Formula & Space group & Method & Result \\
\hline
Cs4KF5 & I4/m & HSE06 & calculated band gap 7.3 eV \\
CsSnI2Cl & Cm & HSE06 & calculated least direct gap 1.04 eV \\